DFT results

LDA + Landauer transport predicts that Co substituting for Si at the (101) twin boundary in C54 TiSi2 (1.24 solute atoms per nm², with a the shortest axis and c the longest) (remark: the same calculation in r2SCAN missed its lab check on pure metals' clean boundaries; what a magnetic solute adds depends strongly on the functional; the functionals differ on the solute's moment; may not be converged; its magnetic state is unsure) has a spin-up areal resistance of 2.18 fΩ m² and a spin-down channel area-specific resistance of 2.18 fΩ m². LDA + Landauer transport gives Mn at the Si site of the Σ9 (221) symmetric tilt grain boundary about [1-10] in fluorite CoSi2 (0.79 solute atoms per nm²) (remark: the same calculation in r2SCAN missed its lab check on pure metals' clean boundaries; what a magnetic solute adds depends strongly on the functional; the functionals differ on the solute's moment; may not be converged; its magnetic state is unsure) a spin-up areal resistance of 5.29 fΩ m² and a spin-down channel area-specific resistance of 5.29 fΩ m². LDA + Landauer transport predicts that substitutional Mn on the Al site at the Σ5(210)[001] symmetric tilt grain boundary of CsCl-type NiAl (1.36 solute atoms per nm²) (remark: the same calculation in r2SCAN missed its lab check on pure metals' clean boundaries; what a magnetic solute adds depends strongly on the functional; may not be converged) has a spin-up areal resistance of 1.63 fΩ m² and a spin-down channel area-specific resistance of 1.67 fΩ m². r²SCAN + Landauer transport gives the (22-47) twin boundary in WC-type TaN (remark: this method missed its lab check on pure metals' clean boundaries; a lower structure may exist; sensitive to the cell, as the crystal has few channels; may not be converged) a spin-up areal resistance of 139 fΩ m² and a spin-down channel area-specific resistance of 137 fΩ m².